[rSCAN] trigonal MnNbP2 (space group No. 164): magnetic moment = 0.63 μB per atom
[DFT-LDA] MgNiCr4O8 (space group F-43m): magnetic moment = 0.88 μB per atom
[GGA-PBE] VS2, 2D slab: magnetic moment = 0.33 μB per atom
[r²SCAN] orthorhombic Na2CoGe2O6 (space group No. 43): magnetic moment = 0.27 μB per atom
[DFT-LDA] orthorhombic YV2CoH6 (space group No. 38): magnetic moment = 0.08 μB per atom
[r²SCAN] triclinic YFeGeO5 (space group No. 1): magnetic moment = 0.21 μB per atom
[PBE+U] hexagonal Ba5SrMn6O18 (space group No. 187): magnetic moment = 0.00 μB per atom
[r²SCAN+rVV10] orthorhombic HfTi2NbO8 (space group No. 44): magnetic moment = 0.08 μB per atom